compound	symmetry	system	functional	remark	result
Pt4SeS7	-	neutral V_Pt defect (next to 6 S) in a sheet, supercell of 36 atoms	BLYP	doubtful	electron affinity χ 5.64 eV
Zr2TiSe6	C2/m	-	rev-vdW-DF2	-	E_f -1.28 eV per atom
MgFe2O3	-	(001) film, about 13 Å thick, with Ni for the outermost Fe	PBEsol	-	⟨dNN⟩ 2.084 angstrom; height difference Δz between the highest and lowest atoms 10.62 angstrom; nearest-neighbour separation between a substitutional atom and the host film 2.100 angstrom
Mo4SSe7	Cm, No. 8	two-dimensional (2D) nanosheet, 2 layers thick	LDA	-	calculated bandgap energy 1.07 eV